Computed values

TaRuIrCu (Pmmm) by r2SCAN → volume per atom 14.2 Å³/atom
trigonal Na₃ClBr₂ (P3̄m1, #164) by PBEsol → volume per atom 24.6 Å³/atom